Simulation summary

formula, space group, case, method, remark, result
interstitial H2O (molecular or as 2 OH) in a-In-Ga-Zn-O with In:Ga:Zn = 3:1:2, -, "charge 0, as two hydroxyls, with O bonded to Ga at 2.10 Å, In at 2.31 Å, In at 2.42 Å, and O bonded to Ga at 1.93 Å, In at 2.12 Å, Zn at 2.40 Å", DFT (r2SCAN), a learned potential made the glass, highest harmonic LVM wavenumber of the defect in a rigid host 3601 cm⁻¹; mean Bader charge on those oxygen atoms -1.29 e
"TS3 of the aqueous Si(NH2)3-NHSi(NH2)3 + H3PO4 reaction (Si–N cleavage, cluster model of SiN_x)", -, "3 further explicit waters, etchant at 1 mol/L, associative path; at this point: Si-N breaks", ωB97M-V/SMD//B3LYP-D4, -, Wiberg bond index (WBI) for the Si-N bond to the departing group 0.13; IAO charge on the central Si atom 1.77 e; leaving N atom charge (IAO) -1.00 e
AlSc, "Pm-3m, cubic", Sc monovacancy, RPBE, the same calculation in r2SCAN missed its lab check on diffusion in compounds, "Em 1.32 eV; activation enthalpy of diffusion, ΔHf + ΔHm, at stoichiometry and 300 °C 1.95 eV"
an adlayer of EtCp on Co/Si-terminated CoSi(100), -, 1.56 nm² cell, RPBE//rev-vdW-DF2, not checked against measurements, "average formation energy per adsorbate with respect to CH4 and H2 gases, 0.6 adsorbates/nm² 7.87 eV; average formation energy per adsorbate with respect to CH4 and H2 gases, 1.3 adsorbates/nm² 7.88 eV; average formation energy per adsorbate with respect to CH4 and H2 gases, 1.9 adsorbates/nm² 8.06 eV; average formation energy per adsorbate with respect to CH4 and H2 gases, 2.6 adsorbates/nm² 8.12 eV; average formation energy per adsorbate with respect to CH4 and H2 gases, 3.8 adsorbates/nm² 8.69 eV"